InSnTe (R-3m); DFT-HSE06; calculated band gap 0.35 eV
tetragonal MgZn₃Se₄ (I-42m, No. 121), (110) surface; HSE06, as a correction to r²SCAN+rVV10; ionisation energy by HSE06 6.45 eV; electron affinity by HSE06 3.71 eV
CuCo2S4 (Fd-3m); DFT-r2SCAN; bulk modulus 124 GPa
tetragonal AgMg₂GaTe₄ (I-42m, No. 121); r²SCAN+rVV10; density 4.81 g/cm³; energy above competing phases 15 meV/atom; cohesive energy 3.13 eV/atom
berlinite (aluminum phosphate) (P3₁21, No. 152); DFT-HSE06; calculated band gap 7.81 eV; vs expt.: AlPO4 (phase not stated): optical gap = 8.1 eV
orthorhombic Hg₂CdSe₂S (Cmc2₁, No. 36), (110) surface; DFT-r2SCAN; surface energy 0.21 J/m2
Td-NbIrTe4 (Pmn21); r²SCAN+rVV10; net magnetic moment 0.00 μB/atom
rhombohedral Mg₂InTaO₆ (R3, No. 146); HSE06 with spin-orbit coupling where it matters, at 300 K; density-of-states mass of the electrons in HSE06 2.41 mₑ
monoclinic LiYI₄ (P2/m, No. 10), (10-1) surface; DFT-r2SCAN; surface energy 0.11 J/m2
tetragonal GaOsO₄ (I4₁md, No. 109); DFT-r2SCAN; density 8.61 g/cm³; energy above competing phases 4 meV/atom; cohesive energy 5.22 eV/atom; states at Fermi level 0.03 per eV per atom
Sc4ZrN5 (I4/mmm), (110) surface; DFT-r2SCAN (remark: on (110), next to N and Zr); barrier to splitting adsorbed H2 in r2SCAN 0.53 eV; barrier to splitting gaseous H2 in r2SCAN 0.398 eV; energy of H2's fragments side by side in r2SCAN 0.01 eV; transition-state energy for splitting H2 in r2SCAN 0.40 eV
orthorhombic NaCuS₂ (Pnnm, No. 58), P replacing S; r²SCAN+rVV10, against HSE06's band edges; defect's deepest level, from the nearer band edge 0.50 eV; defect's donor level, below the conduction-band bottom 0.89 eV